## La9Al3O2 (P-3m1)
r2SCAN meta-GGA results
average DOS within approximately ±0.4 eV of the Fermi level: 0.857 states/eV per atom

## Ag3Zn4Al2 (C2/m), neutral silver monovacancy (V_Ag) (next to 2 Ag, 4 Al and 6 Zn), 36-atom cell
DFT-LDA results
average DOS within approximately ±0.4 eV of the Fermi level: 0.326 states/eV per atom

## Mg2AuIn (P4/mmm), neutral Au vacancy, 32-atom cell
DFT (PBEsol) results
average DOS within approximately ±0.4 eV of the Fermi level: 0.351 states/eV per atom

## AuTlSb (Pna21), silver on the thallium site (Ag_Tl) (site 2 of 2), 1 in 8
r2SCAN+SOC results
average DOS within approximately ±0.4 eV of the Fermi level: 0.311 states/eV per atom

## ordered In0.5Ga0.375Al0.125Se (P-42m), neutral antisite aluminum on the indium sublattice (Al_In), 32-atom cell
HSE06 hybrid DFT results
average DOS within approximately ±0.4 eV of the Fermi level: 0.094 states/eV per atom

## NbTa5W3 (Imm2)
r2SCAN meta-GGA results
average DOS within approximately ±0.4 eV of the Fermi level: 0.923 states/eV per atom
ΔH_mix relative to NbW8 (I4/mmm) and NbTa8 (I4/mmm): -55.93 meV/atom

## Mg2Au2Ag (P4/mbm), neutral antisite gold on the magnesium sublattice (Au_Mg), 30-atom cell
r2SCAN+SOC results
average DOS within approximately ±0.4 eV of the Fermi level: 0.281 states/eV per atom

## Ti2Ni (Fd-3m), lutetium on the titanium site (Lu_Ti) (14-fold site), 1 in 16
r2SCAN meta-GGA results
average DOS within approximately ±0.4 eV of the Fermi level: 1.269 states/eV per atom

## Yb3Pt4 (R-3), palladium on the platinum site (Pd_Pt) (site 1 of 3), 1 in 16
HSE06 hybrid DFT results
average DOS within approximately ±0.4 eV of the Fermi level: 1.351 states/eV per atom

## Sc2Cu2Zn (P4/mbm), silver on the zinc site (Ag_Zn), 1 in 6
r2SCAN meta-GGA results
average DOS within approximately ±0.4 eV of the Fermi level: 0.739 states/eV per atom

## USb (Pm-3m), P substituting for Sb, 1 in 16
r2SCAN meta-GGA results
average DOS within approximately ±0.4 eV of the Fermi level: 1.095 states/eV per atom
spin polarisation in the vicinity of the Fermi level: 78.19 %
total spin magnetic moment of the cell: 48.19 Bohr magnetons
maximum local spin moment: 2.690 Bohr magnetons

## V7Pd (I4/mmm), gold on the palladium site (Au_Pd), 1 in 4
HSE06 hybrid DFT results
average DOS within approximately ±0.4 eV of the Fermi level: 0.669 states/eV per atom